Calculated properties

Compound; Space group; System; Functional; Remark; Result
NbTaAsP; Imm2; Sn substitutional on As (SnAs), dopant: Sn, 11.1%; LDA; -; DOS near EF (about ±0.4 eV) 0.275 states/eV per atom
SnRb2F6(10-10) surface; P-3m1; d_slab = 5.4 Å; LDA; doubtful: it includes the strain energy of another functional's geometry; surface energy σ 0.29 J/m2
AsPS3; P2_1/c; 2D form, 1-layer; r²SCAN+D4; -; valence band maximum below the vacuum level 6.06 eV
In5PAs4; Cm; neutral As vacancy (VAs) (site 1 of 4), 30 atoms per supercell; r²SCAN; doubtful: the moment doesn't fit the electron count, so bands are partly filled on this k-mesh; "net magnetic moment of the simulation cell (spin only) 0.875 μ_B; maximum local spin moment 0.096 μ_B"
GeSi15; P3m1; neutral Si vacancy (VSi) (site 12 of 15), 48 atoms per supercell; GGA-PBEsol; -; calculated energy gap between occupied and unoccupied states 0.000 eV
Fe3Co2; Fmmm; (010) surface, 6.0 Å film; EAM (force field); -; surface energy σ 1.71 J/m2
GaInSe3; R3m; 2D form, 2 ML; LDA; doubtful; E_vac − EF 6.33 eV
PtNiGe2; Pmn21; (100) surface, 5.4 Å film; WC; -; E_vac − EF 4.63 eV
SrZn13; Fm-3c; neutral Sr interstitial, 28-atom cell; PW91; -; DOS near EF (about ±0.4 eV) 0.246 states/eV per atom
Sn2S3Te; R-3m; P substitutional on S (PS), 1/12 substitution; GGA-PBEsol; -; substitution energy 1.53 eV
Ga4Se3S; P3m1; neutral Ga vacancy (VGa) (site 4 of 4), 32 atoms per supercell; LDA; doubtful: the moment doesn't fit the electron count, so bands are partly filled on this k-mesh; "net magnetic moment of the simulation cell (spin only) 0.545 μ_B; maximum local spin moment 0.070 μ_B"
WMoS4; C2/m; 2D form, 2 ML; PBE+D3(BJ); -; "average nearest-neighbor distance ⟨dNN⟩ 2.403 angstrom; thickness excluding van der Waals radii 9.216 angstrom; mean interlayer d-spacing 6.073 angstrom"
AlHf(11-20) surface; P-6m2; d_slab = 6.1 Å; GGA-PBE; -; calculated band gap 0.00 eV
ZnSnN2; P3m1; -; r²SCAN; -; calculated band gap 0.00 eV
WSSe; P-6m2; neutral W on the S site (WS), 24-atom host supercell, chemical potentials taken from the elemental phases; r²SCAN; doubtful: it includes the strain energy of another functional's geometry; energy of formation 6.41 eV
Fe2TeSe3; Pm; -; GGA-PBEsol; -; V/N 17.0 Å3/atom